DFT results

With PBE0-D3(BJ)//ωB97X-D3(BJ), we obtain for the gas-phase dissociative electron attachment e⁻ + Ir(hfac)(CO) → Ir(hfac)⁻ + CO (hfac: hexafluoroacetylacetonato) (remark: not checked against measurements) a 0 K thermochemical threshold energy of 1.34 eV.

Calculations on Na2CdSn in P6_3/mmc (r2SCAN-optimized geometry) with r2SCAN+SOC + Boltzmann transport with a constant mean free path (remark: the same calculation in r2SCAN missed its lab check; its Fermi surface is small, so slight doping could change this greatly; so anisotropic that a polycrystal's value can lie far from the mean) yield a low-field ordinary Hall constant at 295 K for a field applied along the a direction (positive if hole-like) of -264 ×10⁻¹⁰ m³/C, a low-field ordinary Hall coeff. (295 K, B ∥ c, n-type negative) of 225 ×10⁻¹⁰ m³/C and a directional mean of the ordinary Hall coefficient for ωcτ ≪ 1 at 295 K (RH < 0 for electrons) of -101 ×10⁻¹⁰ m³/C.

Calculations on aluminum-site gold in α-Al2O3 in R-3c (charge -2, atom: O with 3 Al at 1.78 to 1.86 Å, 1 Au at 2.09 Å and 1 O at 2.30 Å, 2.1 Å from the defect) with HSE06 ΔSCF on r2SCAN geometries (remark: such values missed their lab check) yield an O 1s XPS chemical shift relative to the defect-free host of -1.42 eV.

With r2SCAN meta-GGA, we obtain for CrB-type SrGe (geometry optimized at the r²SCAN level, axis convention c < a < b) a resistivity–mean free path product for transport along a, constant-λ approximation of 42.5 ×10⁻¹⁶ Ω m², a b-axis ρ₀λ figure of merit in the constant-mean-free-path approximation of 94.0 ×10⁻¹⁶ Ω m², a c-axis ρ₀λ figure of merit in the constant-mean-free-path approximation of 25.8 ×10⁻¹⁶ Ω m² and a ρ×λ figure of merit (constant mean free path, from the isotropic average of the conductivity tensor) of 41.1 ×10⁻¹⁶ Ω m².